Computed values

GFN1-xTB (tight binding) predicts that Sn₃Si₅Ge₄ (P31m, #157) has a G_Hill of 25.67 GPa, an E_Hill of 68.39 GPa, a largest normal-mode wavenumber at the simulation cell's Brillouin-zone center of 368.9 cm⁻¹, an excess enthalpy over a mechanical mixture of P3m1 SnGe₃ and P3m1 SnSi₃ of -27.72 meV per atom, a Poisson's ratio from the Hill-averaged bulk and shear moduli of 0.332 and a hardness (Vickers, empirical estimate) of 3.876 GPa.